Crystal, Space group, System, Method, Calculated Eg [eV]
C14H4S12, No. 4, uniaxial strain ε = -0.8% along [100], HSE06+D3, 2.19